Calculated properties

- cubic CdTe [No. 216], biaxial tension, ε$_{xx}$ = ε$_{yy}$, σ$_{zz}$ = 0, z ⊥ (110): r2SCAN length of the most stretched Cd–Te bond at 10% biaxial strain 3.052 Å